DFT results

At the DFT-r2SCAN level, W substituting for Cu in amorphous Cu50Ta50 (mean over sites) (remark: not checked against measurements; a learned potential made the glass; only 1 site gave a value; sites were chosen for an easy hop of the host's atom) shows an impurity–vacancy binding energy with a neighboring V_Cu (positive values mean attraction) of -0.12 eV and a vacancy exchange barrier with a neighboring Cu vacancy of 1.22 eV.
At the a collision-limit estimate on ωB97M-V//PBE0-D3(BJ) level, the gas-phase reaction Ru(C4H6)(CO)3 → Ru(CO)3 + butadiene (C4H6: butadiene) (remark: not checked against measurements) shows a maximum possible log10 k∞ at 200 °C, k∞ in s⁻¹ of -9.7, a maximum possible log10 k∞ at 300 °C, k∞ in s⁻¹ of -4.4 and a maximum possible log10 k∞ at 400 °C, k∞ in s⁻¹ of -0.7.
At the rev-vdW-DF2 level, CH3C(O)CHCCH adsorbed on the Al/Ir-terminated IrAl(110) surface (remark: this method missed its lab check) shows a formation energy E_f with respect to gaseous CH4, H2O and H2 of 4.54 eV.
According to HSE06-D3(BJ)//r2SCAN+rVV10, the reaction Ti(NMe2)4 → Ti(NMe2)3* + NMe2* (dissociative adsorption) on bare Si(100) with asymmetric dimers in a p(2×2) arrangement (1.18 nm² cell) (remark: not checked against measurements) has a binding energy before reaction (negative if bound) of -3.56 eV, an E_rxn (product vs. separated reactants) of -4.07 eV and a reaction energy relative to the separated reactants, product at the best site found of -4.12 eV.